{"formula": "Li2HgSnTe4", "sg": "I-4", "xc": "r2SCAN+rVV10", "density [g/cm³]": 5.37, "energy above competing phases [meV/atom]": 5, "cohesive energy [eV/atom]": 2.74}
{"formula": "orthorhombic Cs2LiVO4", "sg": "Cmc21, orthorhombic", "xc": "r2SCAN meta-GGA", "density [g/cm³]": 4.26, "energy above competing phases [meV/atom]": -28, "cohesive energy [eV/atom]": 4.82}
{"formula": "orthorhombic ordered GeSb0.5P1.5", "sg": "Pnma, orthorhombic", "xc": "r2SCAN meta-GGA", "density [g/cm³]": 4.05, "cohesive energy [eV/atom]": 3.42}
{"formula": "tetragonal MgHfBi", "sg": "I4/mmm, tetragonal", "xc": "r2SCAN meta-GGA", "density [g/cm³]": 9.43, "energy above competing phases [meV/atom]": 34, "cohesive energy [eV/atom]": 3.73, "states at Fermi level [per eV per atom]": 0.43}
{"formula": "orthorhombic YRh2Zn3", "sg": "Pma2, orthorhombic", "xc": "DFT (PBEsol)", "density [g/cm³]": 8.39, "states at Fermi level [per eV per atom]": 0.44}
{"formula": "BaBiO2Cl", "sg": "Cmcm", "xc": "r2SCAN+rVV10", "density [g/cm³]": 6.39, "energy above competing phases [meV/atom]": -62, "cohesive energy [eV/atom]": 4.66}
{"formula": "monoclinic CuHgSCl", "sg": "P2/m, monoclinic", "xc": "r2SCAN+D4", "density [g/cm³]": 6.26, "observed": "CuHgSCl (orthorhombic): density = 6.16 g/cm³ (295 K, calculated from X-ray cell)"}
{"formula": "tetragonal ZnGa4O4(PO4)2", "sg": "I-4, tetragonal", "xc": "r2SCAN meta-GGA", "density [g/cm³]": 3.87, "cohesive energy [eV/atom]": 4.96}
{"formula": "AgSbI4", "sg": "P2/m", "xc": "r2SCAN+rVV10", "density [g/cm³]": 5.54, "energy above competing phases [meV/atom]": 20, "cohesive energy [eV/atom]": 2.28}
{"formula": "V6AlGe", "sg": "Pm-3", "xc": "r2SCAN meta-GGA", "density [g/cm³]": 6.24, "cohesive energy [eV/atom]": 4.72, "states at Fermi level [per eV per atom]": 1.09}
{"formula": "hexagonal ErZnGa", "sg": "P63mc, hexagonal", "xc": "r2SCAN meta-GGA", "density [g/cm³]": 8.68, "energy above competing phases [meV/atom]": -64, "states at Fermi level [per eV per atom]": 0.12}
{"formula": "monoclinic K4PdH4Te", "sg": "C2/m, monoclinic", "xc": "r2SCAN meta-GGA", "density [g/cm³]": 2.46, "energy above competing phases [meV/atom]": 2, "cohesive energy [eV/atom]": 2.53}
{"formula": "orthorhombic LiCo2O4", "sg": "Imma, orthorhombic", "xc": "r2SCAN+U", "density [g/cm³]": 4.95, "energy above competing phases [meV/atom]": 9}
{"formula": "cubic K3OBr", "sg": "Pm-3m, cubic", "xc": "r2SCAN+rVV10", "density [g/cm³]": 2.59, "energy above competing phases [meV/atom]": 3, "cohesive energy [eV/atom]": 2.94}
{"formula": "rhombohedral Pb3Nb4O13", "sg": "R3m, rhombohedral", "xc": "r2SCAN meta-GGA", "density [g/cm³]": 6.66, "cohesive energy [eV/atom]": 6.03}
{"formula": "orthorhombic NaTi2Ni3Sb3", "sg": "Imm2, orthorhombic", "xc": "r2SCAN meta-GGA", "density [g/cm³]": 6.88, "energy above competing phases [meV/atom]": 19, "cohesive energy [eV/atom]": 4.14}
{"formula": "tetragonal RaAcIn2", "sg": "P4/mmm, tetragonal", "xc": "r2SCAN meta-GGA", "density [g/cm³]": 7.37, "energy above competing phases [meV/atom]": 41, "cohesive energy [eV/atom]": 2.93, "states at Fermi level [per eV per atom]": 0.64}
{"formula": "monoclinic TiReO5(CN)", "sg": "Cm, monoclinic", "xc": "r2SCAN+rVV10", "density [g/cm³]": 4.35, "energy above competing phases [meV/atom]": 350, "cohesive energy [eV/atom]": 5.98}
{"formula": "orthorhombic KCaF3", "sg": "Cmcm, orthorhombic", "xc": "r2SCAN meta-GGA", "density [g/cm³]": 2.79, "energy above competing phases [meV/atom]": 30, "cohesive energy [eV/atom]": 4.80, "observed": "KCaF3 (Pnma): density = 2.67 g/cm³ (single crystal, laser host, lightly Yb-doped)"}
{"formula": "NaLi2Bi3", "sg": "P-3m1", "xc": "r2SCAN meta-GGA", "density [g/cm³]": 7.02, "energy above competing phases [meV/atom]": 50, "cohesive energy [eV/atom]": 2.21, "states at Fermi level [per eV per atom]": 0.03}
{"formula": "Ga3SbSe2Br2", "sg": "Imm2", "xc": "r2SCAN+rVV10", "density [g/cm³]": 4.73, "energy above competing phases [meV/atom]": 37, "cohesive energy [eV/atom]": 3.17}
{"formula": "orthorhombic AgMgVO4", "sg": "Cmcm, orthorhombic", "xc": "r2SCAN+rVV10", "density [g/cm³]": 4.91, "energy above competing phases [meV/atom]": 22, "cohesive energy [eV/atom]": 5.29}
{"formula": "cubic CaHg2TiF6", "sg": "Fm-3m, cubic", "xc": "r2SCAN+rVV10", "density [g/cm³]": 6.35, "energy above competing phases [meV/atom]": 165, "cohesive energy [eV/atom]": 4.38}
{"formula": "RbNaNb2O6", "sg": "R3m", "xc": "r2SCAN+rVV10", "density [g/cm³]": 5.02, "energy above competing phases [meV/atom]": 26, "cohesive energy [eV/atom]": 6.01}
{"formula": "orthorhombic RbNaMg2F6", "sg": "Pmc21, orthorhombic", "xc": "r2SCAN meta-GGA", "density [g/cm³]": 3.57, "energy above competing phases [meV/atom]": 27, "cohesive energy [eV/atom]": 4.55}
{"formula": "orthorhombic NaNH2", "sg": "Amm2, orthorhombic", "xc": "r2SCAN+D3", "density [g/cm³]": 1.85, "energy above competing phases [meV/atom]": 40, "observed": "NaNH2 (Fddd): density = 1.39 g/cm³ (298 K)"}
{"formula": "cubic In2SiF6", "sg": "Fm-3m, cubic", "xc": "r2SCAN meta-GGA", "density [g/cm³]": 4.11, "energy above competing phases [meV/atom]": 23, "cohesive energy [eV/atom]": 4.37}
{"formula": "tetragonal CsCuIn2S4", "sg": "P-4m2, tetragonal", "xc": "r2SCAN+rVV10", "density [g/cm³]": 4.62, "energy above competing phases [meV/atom]": 25, "cohesive energy [eV/atom]": 3.71}
{"formula": "K3AgBr4", "sg": "R3m", "xc": "r2SCAN+rVV10", "density [g/cm³]": 3.33, "energy above competing phases [meV/atom]": 46, "cohesive energy [eV/atom]": 3.03}
{"formula": "trigonal NaLu2CuO4", "sg": "P-3m1, trigonal", "xc": "r2SCAN meta-GGA", "density [g/cm³]": 7.57, "energy above competing phases [meV/atom]": 25, "cohesive energy [eV/atom]": 5.94}
{"formula": "TlLa2F7", "sg": "Immm", "xc": "r2SCAN meta-GGA", "density [g/cm³]": 6.51, "energy above competing phases [meV/atom]": 106, "cohesive energy [eV/atom]": 5.49}
{"formula": "rhombohedral NaN3", "sg": "R-3m, rhombohedral", "xc": "r2SCAN+rVV10", "density [g/cm³]": 1.93, "energy above competing phases [meV/atom]": -12, "cohesive energy [eV/atom]": 4.05, "observed": "density = 1.846 g/cm³ (F5_1, trigonal)"}